| compound | case | theory | remark | zero-point correction to the adsorption energy before reaction [eV] |
|---|---|---|---|---|
| amorphous Si3N4 with 4.3 NH2 and 4.3 NH per nm² | etch step (*N)2(*NH)Si(NH2) + HF(g) → (*N)(*NH)SiF(NH2) + *NH (HF breaking the Si-N back bond (to *N), with a neighbouring group of the surface as the proton's relay), at the Si that starts bonded to N at 1.71, N at 1.71, N at 1.81 and N at 1.85 Å, whose 1.85 Å bond breaks, 1.16 nm² cell | r2SCAN+rVV10 | a proton is already shared or passed in the adsorbed state; one patch of a glass that a learned potential made; one site of one small amorphous model; the surface is metastable, as it has a lower form | 0.12 |